First-principles data

r2SCAN gives the point defect V_In× (next to 12 Sr) in Sr₇In₃O₂ in P2/m (cell size N_atoms = 24) a density of states within about 0.4 eV of the Fermi energy of 0.345 states/eV per atom. r2SCAN predicts that the point defect Ag_Lu in M-type lutetium tantalate in C2/c (25% Ag doping) has a calculated max. energy gap near EF of 3.454 eV and a calculated highest occupied to lowest unoccupied eigenvalue gap of 0.367 eV.